Calculated properties

Crystal	Space group	Case	Theory	Remark	Result	observed
orthorhombic Cs₁₂PdIr₃F₂₈	Immm, No. 71	-	DFT-r2SCAN	-	rigidity modulus 9 GPa; elastic modulus (E) 24 GPa	-
tetragonal Zn₂SnSiP₄	I4̄, No. 82	(110) facet	DFT-r2SCAN	-	E_surf 0.89 J/m^2	-
olivine-type Lu₂ZnS₄	-	-	DFT-r2SCAN	-	calculated minimum direct energy gap 2.70 eV	band gap = 3.7 eV (olivine type)
monoclinic GeSiTe₃	P2₁/c, No. 14	-	DFT-r2SCAN	-	E_form -0.03 eV/atom	-
orthorhombic HgZn₃S₄	Pmn2₁, No. 31	sodium atom occupying a zinc lattice site (NaZn)	the study of a defect (r²SCAN, against HSE06's band edges)	-	defect formation enthalpy at mid-gap EF under the growth conditions most favourable to the defect 0.67 eV	-
monoclinic HfTi₅C₄	C2/m, No. 12	-	DFT-r2SCAN	-	volume per atom 12.7 Å3/atom	-
rhombohedral TaNbC₂	R3̄m, No. 166	(101̄4) facet	DFT-PBEsol	-	vacuum work function 3.76 eV	-
monoclinic Cd₃TeSe₂	Cc, No. 9	-	derived from HSE06, and from the study of doping limits (r²SCAN+rVV10, against HSE06's band edges)	-	width of the Fermi-level window between the doping limits 2.22 eV	-
hexagonal Hf₂S	P6₃/mmc, No. 194	-	DFT-r2SCAN	-	equilibrium crystal shape (ECS) elongation 1; Wulff shape flatness 1.17; percentage of total facet area from the dominant form in the equilibrium morphology 35 %; weighted surface energy of the Wulff shape 1.77 J/m^2; energy of formation for a particle 5 nanometres in size -0.895 eV/atom; ECS sphericity 0.93	-
Fe3Ni5	I4/mmm	-	DFT-r2SCAN	-	E_form -0.11 eV/atom	-
HoSeBr	Pmmn	-	r²SCAN+D4	-	rigidity modulus 16 GPa; elastic modulus (E) 40 GPa	-
orthorhombic Y₅Ge₆	Cmmm, No. 65	(010) facet	the study of adsorption in BEEF-vdW (on RPBE's structures)	-	standard deviation of the oxygen adsorption energy over the BEEF-vdW ensemble 0.39 eV	-
orthorhombic AuCr₇N₁₆	Amm2, No. 38	-	DFT-r2SCAN	-	largest site-resolved magnetic moment 1.95 μB; μ_0M_s 0.11 T; magnitude of the spin polarization at the Fermi level 8 %	-
triclinic Mg₇CdV₈O₁₆	P1̄, No. 2	-	DFT-HSE06	-	calculated bandgap energy 2.50 eV	-
orthorhombic CsTmZnTe₃	Cmcm, No. 63	-	r²SCAN+rVV10	4f moments left out	total magnetic moment per atom 0.00 μB per atom	-
tetragonal AgMg₂GaSe₄	I4̄2m, No. 121	-	r²SCAN+rVV10	-	density 4.46 g cm⁻³; decomposition energy (negative if stable) 17 meV/atom; E_coh per atom 3.56 eV/atom	-
tetragonal Rb₁₀O₃Br₄	I4/mmm, No. 139	-	r²SCAN+rVV10	-	equilibrium crystal shape (ECS) elongation 1; Wulff shape flatness 1.77; percentage of total facet area from the dominant form in the equilibrium morphology 49 %; weighted surface energy of the Wulff shape 0.20 J/m^2; energy of formation for a particle 5 nanometres in size -1.466 eV/atom; ECS sphericity 0.82	-
monoclinic CaS₃O₁₀	P2₁/c, No. 14	-	DD-r²SCANH	-	calculated bandgap energy 10.16 eV	-
tetragonal Rb₄SeBr₂	I4₁/amd, No. 141	-	DD-r²SCANH with spin-orbit coupling	-	calculated bandgap energy 4.26 eV	-
1T-TiSe₂	-	-	r²SCAN+D4	-	rigidity modulus 23 GPa; elastic modulus (E) 57 GPa	-
orthorhombic BiCrO₃	-	(100) facet	band alignment (HSE06, as a correction to r²SCAN+U+rVV10)	about 0.8 eV more on a face of like energy	ΔEc relative to GaAs (HSE06, most stable surface) 1.35 eV	-
tetragonal Ba₅Bi₃O	I4/mcm, No. 140	-	DFT-HSE06	without spin-orbit coupling	electron complexity factor (HSE06) 3.1; smallest principal electron effective mass (HSE06) 1.01 mₑ; HSE06 conduction-band effective mass in the heavy-mass direction 10.63 mₑ; smallest HSE06-calculated vertical energy difference between the electron band and the next band near the CB edge 0.01 eV; assured HSE06 conduction-band complexity factor 2.3; assured DOS mass md* for electrons from HSE06 2.32 mₑ	-
Mn3CoSi	P213	(111) surface	DFT-r2SCAN	-	E_surf 1.89 J/m^2	-
Cs2SnSb2S6	P-3	-	DFT-r2SCAN	-	calculated bandgap energy 1.42 eV	-